{"formula": "wurtzite AlN alloyed with In and Gd at 8.33% and 8.33% of the cation sites, respectively", "case": "stress-free, Al40In4Gd4N48 SQS supercell, one configuration", "xc": "PBEsol", "remark": "the same calculation in r2SCAN+rVV10 missed its lab check", "thickness-extensional coupling factor squared, k_t² [%]": 7.3}
{"formula": "(101)-oriented alpha-cristobalite SiO2 with a silanol number of 4.9 OH/nm2 (all single silanols)", "case": "reaction O-Ta(NtBu)(NMe2)2* + NH3 → O-Ta(NtBu)(NH2)(NMe2)* + HNMe2 (co-reactant's ligand exchange; following O-H* + Ta(NtBu)(NMe2)3 → O-Ta(NtBu)(NMe2)2* + HNMe2; the grafted Ta is bonded to one O of the surface), lateral cell size 1.63 nm²", "xc": "transition-state theory on rev-vdW-DF2//r2SCAN+rVV10", "remark": "r2SCAN+rVV10 missed its lab check on barriers; a lower path may exist", "decadic logarithm of the rate of passage over the barrier (s⁻¹ per empty site) starting from gas at 1 Torr and 100 °C": -1.3, "decadic logarithm of the rate of passage over the barrier (s⁻¹ per empty site) starting from gas at 1 Torr and 200 °C": -0.7, "decadic logarithm of the rate of passage over the barrier (s⁻¹ per empty site) starting from gas at 1 Torr and 300 °C": -0.2, "decadic logarithm of the rate of passage over the barrier (s⁻¹ per empty site) starting from gas at 1 Torr and 400 °C": 0.1, "log10 of the rate constant (s⁻¹) for reaction from the adsorbed state at 100 °C": 2.6, "log10 of the rate constant (s⁻¹) for reaction from the adsorbed state at 200 °C": 4.8}
{"formula": "θ-Al2O3", "sg": "C2/m", "case": "N on O's site next to a vacancy of O, charge 0, spin 1/2, on the O site with 3 Al at a mean 1.83 Å and the O site with 4 Al at a mean 1.93 Å, about Cs symmetry, nucleus: N with 4 Al at 1.83 to 1.92 Å, part of the defect, 4.12 Å from the atom with the most spin", "xc": "r2SCAN on HSE06 geometries", "remark": "this charge is never the stable one; in a test radical the isotropic part was over 25% off the all-electron value", "¹⁴N isotropic hyperfine coupling constant [MHz]": 11.9, "dipolar hyperfine coupling T of ¹⁴N (A∥ = A_iso + 2T) [MHz]": 2.29}
{"formula": "NbAl3", "sg": "I4/mmm", "case": "B trapped at a vacancy of Al, the lowest of the inequivalent Al sites, B next to 4 Nb and 8 Al", "xc": "r2SCAN", "Bader charge on B [e]": -0.98, "V_Bader(B) [Å3]": 14.3}
{"formula": "redox couple [GeF2(OH)2(H2O)2] + 2 e⁻ ⇌ [GeOF2]²⁻ + 3 H2O (aq)", "xc": "ωB97M-V/C-PCM//B3LYP-D4 with no outer waters and a literature proton hydration energy", "remark": "the same calculation in ωB97M-V/SMD missed its lab check", "standard half-cell reduction potential versus SHE [V]": -0.91}
{"formula": "pristine InAs (110) facet", "case": "C atom (in C6H14N; bonded to 3 H and C; one of 4 alike) of the adsorbed product of the step SiH3(NiPr2) → SiH3* + NiPr2*, adsorption density 0.64 nm⁻²", "xc": "HSE06 ΔSCF on r2SCAN+rVV10 geometries", "remark": "not checked against measurements; the product may have lower forms", "chemical shift ΔEb of the carbon 1s binding energy relative to carbon bonded to 3 hydrogen atoms and to carbon in SiH3(NiPr2) vapour [eV]": -1.56}
{"formula": "interstitial O near the orthorhombic HfO2(100)/amorphous SiO2 interface", "case": "d = 1.2 Å from interface 1 into a-SiO2, bonding: 2 O (q = +2), 1 Hf + 1 Si (q = -2)", "xc": "HISS", "remark": "one site in one model; shallow levels aren't counted; includes a wider rearrangement of the stack; the defect moves or rebonds away from this site; its depth differs with its charge", "stable charge state with the Fermi level at the VBM of orthorhombic HfO2 [e]": 2, "most stable charge state for EF at the conduction band minimum of orthorhombic HfO2 [e]": -2}
{"formula": "an N vacancy near the interface of SiO2 on GaN(1-100)", "case": "1.7 Å into the GaN from interface 1, at a site bonded to 4 Ga", "xc": "HISS", "remark": "one site in one model; the defect moves or rebonds away from this site; includes a wider rearrangement of the stack; the same calculation in HSE06 missed its lab check", "U_eff = E(q+1) + E(q−1) − 2E(q) at q = 0 [eV]": -1.05}
{"formula": "C", "sg": "Fd-3m", "case": "Be on C's site next to Mg on C's site, charge -1, spin 1/2, about Cs symmetry", "xc": "r2SCAN on HSE06 geometries", "total net spin on beryllium atoms [electrons]": 0.00, "total net spin on carbon atoms [electrons]": 0.95, "total net spin on magnesium atoms [electrons]": 0.05}
{"formula": "O_i near the SiO2/Si-strained Si0.75Ge0.25(110) interface", "case": "on the a-SiO2 side, 3.3 Å from interface 1, bonds to Si: 2 at charge 0, 2 at charge -2", "xc": "HSE06", "remark": "one site in one model; its rebonding leaves an atom further out short of a bond; not converged with the cell's size; this method missed its lab check", "U_eff = E(q+1) + E(q−1) − 2E(q) at q = -1 [eV]": 0.58}
{"formula": "amorphous InGaZnO4 network", "case": "reaction Ga-O + NH3 → Ga-NH2 + H-O of one molecule with one Ga-O bond, at a representative 1.84 Å Ga–O bond, with the attacked Ga coordinated by 4 O, and the leaving O by 2 Ga and 1 Zn at 115° and 122° to that bond", "xc": "transition-state theory on r2SCAN+rVV10", "remark": "not checked against measurements; a learned potential made the glass; other bonds change too; includes the molecule's move from another atom, where it may react more easily; the attacked bond doesn't fully break; no tunnelling or back reaction", "common logarithm of the preexponential factor A in s⁻¹ (T = 25 °C, zero-point contribution included)": 14.9, "common logarithm of the preexponential factor A in s⁻¹ (T = 400 °C, zero-point contribution included)": 13.9, "common logarithm of the preexponential factor A in s⁻¹ (T = 900 °C, zero-point contribution included)": 13.6}
{"formula": "titanium disilicide", "sg": "Cmcm", "case": "ruthenium-for-titanium substitution (Ru_Ti)", "xc": "PBEsol on r2SCAN geometries", "remark": "not checked against measurements", "dissolution energy of Ru with elemental bulk Ru and Ti as reference states [eV]": 2.05}